* Co1 Mn3 Ni2 (Pmmm): PBEsol+DMFT (remark: not the ground state) largest long-lived d-shell local moment in the paramagnetic state 2.290 Bohr magnetons, maximum short-time (τ = 0) d-shell moment 2.861 Bohr magnetons